[DFT (r2SCAN)] amorphous InGaZnO4 generated with a cooling rate of 3 K/ps, Ga atom (bonded to 4 O; 3.88 Å from the defect) at interstitial H (charge +1; as a hydroxyl; nearest metals Zn at 2.4 Å, In at 2.6 Å, In at 2.7 Å, Zn at 2.9 Å and Zn at 3.0 Å) (remark: not checked against measurements; a learned potential made the glass; without the cell's charged background, about 0.2 eV higher per unit of positive charge; with the core hole its sign may differ): initial-state ΔBE(Ga 1s) vs. the Ga mean in the defect-free film = 0.04 eV, Ga 1s binding energy shift without final-state effects, relative to the same atom in the absence of the defect = 0.03 eV